DFT results

formula  system  method  remark  ΔE_seg of the lowest-energy segregation site vs. the most stable bulk Mo site (negative = favourable) [eV]
Sc at the Σ13(510)[001] symmetric tilt GB in bcc Mo  solute coverage 1.32 atoms/nm²  r2SCAN  this method missed its lab check  -1.06